Calculated properties

Within PBEsol, NaMgNdHg (#216) (+1% uniaxial strain parallel to [001]) (remark: not the ground state) is found to have a ρ_calc of 6.229 g cm⁻³, an average distance from each atom to its closest neighbor of 3.238 Å, a shortest Nd–X distance (X in the first shell) of 3.238 Å, a d_max from Nd to its first coordination shell of 3.238 Å and an avg. transverse strain εT of -0.427 %.
Within PBE, ScAlN2 (Pmc21) (Pm order with 67% unlike pairs) is found to have a ρ_calc of 3.357 g cm⁻³ and an average distance from each atom to its closest neighbor of 1.948 Å.